Calculated properties

According to r2SCAN, CrPd12Cu6 (R-3) has a 3d-projected electron count per Cr site in the occupied bands of 4.8, a centre of gravity of the occupied Cr 3d states with respect to the Fermi energy of -1.77 eV, a 4d-projected electron count per Pd site in the occupied bands of 9.4, a centre of gravity of the occupied Pd 4d states with respect to the Fermi energy of -2.66 eV, a 3d-projected electron count per Cu site in the occupied bands of 9.8 and a centre of gravity of the occupied Cu 3d states with respect to the Fermi energy of -2.09 eV.